Simulation summary

The etch step (*O)2SiF2 + HF(g) + HF(g) → (*O)SiF3 + *OH + HF(g) (HF breaking the Si-O back bond, with a second HF as the proton's relay; once the site has reacted with 2 HF) on bare α-quartz SiO2(0001), closed by siloxane bridges (1.44 nm² cell) was studied in RPBE//r²SCAN+rVV10 (remark: not checked against measurements; a better way to the gas may need less), where its desorption energy of the gas-phase product equals 0.09 eV. Within r²SCAN+rVV10, a free-standing (011) slab of antipolar orthorhombic (Pbca) Hf0.5Zr0.5O2 with 3 cation layers (indices defined for lattice constants 10.0, 5.2, 5.1 Å, hafnium and zirconium occupying alternate planes, nothing adsorbed) (remark: not checked against measurements; the film left that phase as it relaxed, and what it became depends on the search) is found to have an absolute vacuum-level difference between the two surfaces of 0.02 eV. An In atom (neighbours O at 2.03, 2.09, 2.10, 2.20 and 2.27 Å; nearest metal Zn at 3.08 Å; 2.49 Å from the defect) at interstitial H (charge +1; as a hydroxyl; nearest metals In at 2.5 Å, In at 2.5 Å, In at 2.8 Å, In at 3.0 Å and In at 3.3 Å) in amorphous multicomponent oxide with In, Ga and Zn cations in a mole ratio of 4:1:1 was studied in HSE06 on r²SCAN geometries (remark: such values missed their lab check, which had only other elements; a learned potential made the glass), where its quadrupole coupling constant C_Q of ¹¹⁵In equals -220 MHz and its EFG asymmetry parameter η equals 0.56. Within r²SCAN on r²SCAN+rVV10 geometries, a surface O atom (bonded to Ge, and to Si of the adsorbate; 0.1 Å above the adsorbate-free surface's top heavy atom) beside the adsorbed product of the step O-H* + SiCl4 → O-SiCl3* + HCl on Ge(100)-(2×1) with one OH and one H coadsorbed on each dimer in a non-alternating arrangement along the row (areal coverage of 0.78 per square nanometer) (remark: the product may have lower forms) is found to have a ground-state Bader charge of O of -1.46 e and a Bader charge on core-ionised O, counting the hole's positive charge of -0.86 e. The complex formed by a gallium monovacancy and a tin atom occupying a gallium lattice site in zinc-blende gallium(III) arsenide (F-43m, cubic) (charge -1, spin 1/2, about C1 symmetry, nucleus: As with 4 Ga at 2.45 to 2.48 Å, 4.07 Å from the atom with the most spin, the lower in isotropic coupling's size of 2 such) was studied in r²SCAN on HSE06 geometries (remark: probably depends on the cell's size; sensitive to the k-mesh; the isotropic part lacks core polarization; in a test radical the isotropic part was over 25% off the all-electron value), where its ⁷⁵As isotropic hfcc equals 20.7 MHz and its b(⁷⁵As) (anisotropic hf term, A∥ = a + 2b) equals 14.8 MHz. O vacancy with added F near the amorphous ZrO2/amorphous Al2O3 interface (at a depth of 0.1 Å in amorphous Al2O3 from interface 1) was studied in hybrid DFT (HSE06) (remark: one site in one model; the glass itself may hold the carrier; involves a charge at which the stack's own anions bond to each other; this method missed its lab check), where its defect level (+3/+2) above EV of a-ZrO2 equals 0.22 eV. Vacancy-assisted tungsten migration in ruthenium monoaluminide (Pm-3m, cubic) (W substituting for Ru together with an Ru vacancy as the initial state, whose lowest-energy solute-vacancy complex places W on an Al site) was studied in optB86b-vdW on r²SCAN geometries (remark: not checked against measurements; the host rearranges differently round the pair and the lone vacancy), where its solute–vacancy binding energy (positive = attractive) equals 0.70 eV. the gas-phase abstraction Ir(EtCp)(CO)2 + O → Ir(cyclo[C(CH2CH2)CHCHCHCH])(CO)2 + OH was studied in transition-state theory with Eckart tunneling on ωB97M-V//ωB97X-D3(BJ) (remark: not checked against measurements), where its log10 of the per-collision reaction probability at 100 °C in the high-pressure limit equals -1.7, its log10 of the per-collision reaction probability at 200 °C in the high-pressure limit equals -2.1, its log10 of the per-collision reaction probability at 300 °C in the high-pressure limit equals -2.3 and its log10 of the per-collision reaction probability at 400 °C in the high-pressure limit equals -2.4.